Calculated properties

Formula  Symmetry  System  Theory  Remark  Result
Ba2Al7Sn  P-4m2  in the Ba2Ga7Sn lattice  LDA  -  calculated band gap 0.0 eV
Ti2HfVN4  R3m  +3% biaxial strain in the (0001) plane, other dimensions held  r²SCAN  -  density of states within about 0.2 eV of the Fermi level 0.531 states/eV per atom; energy relative to the unstrained cell 34.24 meV/atom; mean in-plane stress, positive in tension 17.85 GPa
Bi5Sb3O14  P-1  -  r²SCAN  doubtful: it includes the strain energy of another functional's geometry  energy of formation -1.4 eV per atom
Au2Cu3NiSn2  Amm2  -  r²SCAN  -  lattice constant a 4.262 Å; lattice constant b 5.746 Å; lattice constant c 10.24 Å; density 11.66 g/cm³; mean distance to the nearest neighbour 2.625 Å
BeCd3S2Te2  R3m  -  GGA-PBEsol  without LO-TO splitting  top optical phonon 574 cm⁻¹
NaBeAs  P63/mmc  -  GGA-PBEsol  -  calculated smallest direct gap 1.392 eV
Cd7MgSeTe7  R3m  -  HSE  -  calculated band gap 1.4 eV
SnGe5Se5Te  P2/m  -  MACE-MPA-0 (machine-learned potential)  -  bulk modulus 58 GPa
IrCo5Al6  Cmmm  -  SevenNet-l3i5 (machine-learned potential)  -  bulk modulus 202 GPa
MgZn6S6Se  R3m  -1% equibiaxial strain in (0001)  r²SCAN  -  hole mass (harmonic mean over directions) 0.463 m_e; energy relative to the unstrained cell 2.045 meV/atom; mean in-plane stress, positive in tension -1.531 GPa
ScAgZn6  Amm2  -  GGA-PBEsol  -  density of states within about 0.4 eV of the Fermi level 0.405 states/eV per atom; energy relative to the P4/mmm order 35.12 meV/atom
HfV2Ta6C6  Immm  -1.2% equibiaxial strain in (010)  r²SCAN  -  longest distance from Hf to its first shell of neighbours 2.203 Å; strain normal to the (010) plane 1.049 %